## Co<sub>2</sub>PrSi<sub>2</sub> (I4/mmm), (100) surface, 5.8 Å film
GGA-PBEsol results
remark: doubtful
density of states within about 0.2 eV of the Fermi energy: 1.867 states/eV per atom
spin polarisation in the vicinity of the Fermi level: 59.96 %

## Al<sub>4</sub>CuNiRu<sub>2</sub> (I4mm), (100) surface, 8.0 Å film
r2SCAN+rVV10 results
work function φ: 4.98 eV

## Ta<sub>3</sub>Li<sub>2</sub>N<sub>5</sub> (C2/m)
r2SCAN meta-GGA results
cell parameter a: 9.816 Å
b-axis lattice constant: 4.196 Å
lattice parameter c: 9.632 Å
density: 10.49 g/cm3
avg. NN distance r<sub>NN</sub>: 2.087 Å
lattice angle β of the conventional cell: 91.05 °

## ordered TaPtSi<sub>0.25</sub>Ge<sub>0.75</sub> (Pm)
SevenNet-0 (machine-learned potential) results
remark: doubtful: it relaxed to a cell whose proportions differ from the given one's by over 8%
enthalpy of formation: -0.56 eV per atom

## MoTaN (R3m), (11-20) surface, 5.9 Å film
HSE06 hybrid DFT results
work function φ: 3.17 eV

## NbHf<sub>4</sub>C<sub>4</sub> (I4/m), neutral Ne interstitial defect (Ne<sub>i</sub>), 36-atom cell
PBEsol+DMFT results
max. long-lived d moment (PM state): 0.169 Bohr magnetons
largest instantaneous d-shell magnetic moment: 1.699 Bohr magnetons

## RuBa<sub>2</sub>O<sub>2</sub>Se<sub>2</sub> (C2/m), substitutional As on the Se site (AsSe), 25% As
B3PW91 results
remark: doubtful: the cells may differ in a second way, such as a distortion that only some of them made, so their differences needn't come from the stated change
computed largest energy gap near the Fermi level: 1.215 eV
computed energy separation between the highest filled and lowest empty states: 1.215 eV

## LaSeO3F (P21/m), (010) surface, 7.4 Å film
r2SCAN meta-GGA results
remark: doubtful: the cells may differ in a second way, such as a distortion that only some of them made, so their differences needn't come from the stated change
IP: 6.79 eV

## TiHf<sub>2</sub>SiO<sub>8</sub> (I-4m2), substitutional Sb on the Ti site (SbTi), 1 in 4
r2SCAN+D3(BJ)-ATM results
total spin magnetic moment of the cell: 1 Bohr magnetons
maximum atom-resolved spin moment: 0.137 Bohr magnetons

## Ti3MoRh2 (P-3m1), Ru substituting for Rh (next to 8 Ti), 1 in 12
HSE06 hybrid DFT results
energy of substitution: 0.13 eV

## ordered NbSe<sub>0.75</sub>S<sub>1.25</sub> (Cm)
r2SCAN+D3(BJ) results
enthalpy of formation: -1.14 eV per atom

## Al<sub>8</sub>Cu<sub>3</sub>Ni<sub>3</sub>Ir<sub>2</sub> (P4mm), substitutional Ag on the Cu site (AgCu) (next to 8 Al, 1 Cu and 5 Ir), 1 in 6
optB88-vdW results
density of states within about 0.4 eV of the Fermi energy: 0.341 states/eV per atom